Simulation summary

Formula & Case & Method & Remark & Relative electronic energy of the pre-reactive complex (separated reactants set to zero) [kJ mol⁻¹] & ΔE‡ for Ti–N cleavage relative to separated reactants [kJ mol⁻¹] & Electronic energy of the exit-channel complex relative to the separated-reactant asymptote [kJ mol⁻¹] \\
\hline
TiF₃-NH₂ + OH⁻ reaction in water (Ti–N cleavage, cluster model of an oxidized Ti nitride surface) & reactants plus 3 explicit H2O, etchant conc. 1 M, hydrolysis route & ωB97M-V/SMD//B3LYP-D4 & this method missed its lab check; includes the metal's uptake of water; the metal may hold too few waters & -239.0 & -207.4 & -230.2 \\